Computed values

Formula  Theory  Shortest C–Ru bond length between adsorbate and surface [Å]  d_max(C-C) within the adsorbate [Å]
cyclic adsorbate cyclo[C(CHC)CHCHCHCH] on a Ru(0001) slab  rev-vdW-DF2  2.01  1.48